| Formula | Case | Functional | Remark | Removal energy (at the easiest site found, with any ligands taken from the surface) [eV] |
|---|---|---|---|---|
| (001) face of fluorinated anatase TiO2 with terminal F at 4.7 nm⁻² and a HF coverage of 6.2 nm⁻² | removal of one surface atom as H2O(g), simulation cell with a 1.28 nm² cross-section parallel to the surface | RPBE//r²SCAN+rVV10 | not checked against measurements; a rebuilt layer, which a real surface needn't reach; an upper bound | 0.56 |
| I/Au(100) with 5.9 I atoms nm⁻² adsorbed on the originally clean surface | removal of one surface atom as AuI3(g), simulation cell with a 1.34 nm² cross-section parallel to the surface | rev-vdW-DF2//r²SCAN+rVV10 | not checked against measurements; an upper bound | 3.94 |
| Si0.5Ge0.5(100) p(2×2) buckled-dimer surface with 8.2 Br atoms nm⁻² adsorbed on the initially clean surface | removal of one surface atom as SiBr2(g), simulation cell with a 1.23 nm² cross-section parallel to the surface | HSE06//r²SCAN+rVV10 | not checked against measurements; a rebuilt layer, which a real surface needn't reach; an upper bound; one random arrangement of the alloy | 2.43 |
| bromine-modified amorphous Al2O3 (bare starting surface, 2.7 substitutions/nm², each replacing one O with 2 Br) | removal of one surface atom as AlBr3(g), simulation cell with a 1.11 nm² cross-section parallel to the surface | HSE06//r²SCAN+rVV10 | not checked against measurements; a rebuilt layer, which a real surface needn't reach; an upper bound; one patch of a glass that a learned potential made | 3.50 |
| initially bare hexagonal La2O3(0001), after replacing 5.8 O per nm² by 2 Cl each | removal of one surface atom as LaCl3(g), 1.20 nm² cell | RPBE//r²SCAN+rVV10 | not checked against measurements; a rebuilt layer, which a real surface needn't reach; an upper bound | 3.75 |
| 4H-SiC(0001):H (one H per top Si atom) following adsorption of 12.2 H per square nanometre | removal of one surface atom as SiH4(g), simulation cell with a 0.98 nm² cross-section parallel to the surface | HSE06//r²SCAN+rVV10 | not checked against measurements; a rebuilt layer, which a real surface needn't reach; an upper bound; on the hexagonally stacked one of this polytype's two terraces | 0.32 |
| GaN(10-10) with one NH2 on each top Ga and one H on each top N, after adsorption of 4.1 HCl per nm² | removal of one surface atom as GaCl3(g), simulation cell with a 0.99 nm² cross-section parallel to the surface | rev-vdW-DF2//r²SCAN+rVV10 | not checked against measurements; an upper bound | 4.52 |
| Ge(110):H (one H atop each top-layer Ge atom) at an added H coverage of 8.8 per nm² | removal of one surface atom as GeH4(g), simulation cell with a 1.36 nm² cross-section parallel to the surface | RPBE//r²SCAN+rVV10 | not checked against measurements; a rebuilt layer, which a real surface needn't reach; an upper bound | 0.55 |
| fluorinated monoclinic HfO2(001), with 7.6 bridging F per nm², after adsorbing 3.8 HF per nm² | removal of one surface atom as H2O(g), 1.05 nm² cell | rev-vdW-DF2//r²SCAN+rVV10 | not checked against measurements; an upper bound; the starting surface has a lower form | 1.76 |
| F-covered Si(111) at 15.6 F atoms/nm², starting from the clean (2×2) reconstruction with adatoms and rest atoms | removal of one surface atom as SiF2(g), simulation cell with a 1.53 nm² cross-section parallel to the surface | rev-vdW-DF2//r²SCAN+rVV10 | not checked against measurements; a rebuilt layer, which a real surface needn't reach; an upper bound | 1.78 |
| H-adsorbed β-Si3N4(0001) (rearranged, initially bare, 18.7 atoms/nm²) | removal of one surface atom as NH3(g), simulation cell with a 1.50 nm² cross-section parallel to the surface | RPBE//r²SCAN+rVV10 | not checked against measurements; a rebuilt layer, which a real surface needn't reach; an upper bound | 0.93 |
| α-SiO2(0001) (quartz, bare siloxane termination + 7.0 adsorbed HCl per nm²) | removal of one surface atom as H2O(g), simulation cell with a 1.44 nm² cross-section parallel to the surface | RPBE//r²SCAN+rVV10 | not checked against measurements; a rebuilt layer, which a real surface needn't reach; an upper bound | 0.64 |
| diamond(111), with one H on each top C atom, after adsorbing 2.3 HF per nm² | removal of one surface atom as CF2(g), simulation cell with a 0.88 nm² cross-section parallel to the surface | r²SCAN+rVV10 | not checked against measurements; a rebuilt layer, which a real surface needn't reach; an upper bound | 5.98 |
| InP(110) slab, initially bare, with Cl surface coverage of 2.7 atoms per square nanometre | removal of one surface atom as InCl3(g), simulation cell with a 1.47 nm² cross-section parallel to the surface | HSE06//r²SCAN+rVV10 | not checked against measurements; a rebuilt layer, which a real surface needn't reach; an upper bound | 4.51 |
| ZrN(100) from a bare start, with 2.4 N per nm² substituted, each by 3 F | removal of one surface atom as NF3(g), simulation cell with a 0.84 nm² cross-section parallel to the surface | rev-vdW-DF2//r²SCAN+rVV10 | not checked against measurements; an upper bound | 16.59 |
| Ir(111), with a quarter layer of O in fcc hollows (2×2), after adsorbing 11.8 F per nm² | removal of one surface atom as IrF6(g), 1.02 nm² cell | r²SCAN+rVV10 | not checked against measurements; a rebuilt layer, which a real surface needn't reach; an upper bound; r2SCAN+rVV10's magnetism here may be an artefact | 2.75 |